{"formula": "VFeBi", "sg": "F-43m", "xc": "PET-OMat-S (machine-learned potential)", "longitudinal wave speed cL in a polycrystal [km s⁻¹]": 4.216, "shear sound speed (polycrystalline) [km s⁻¹]": 1.595, "ΘD (elastic) [K]": 207.8}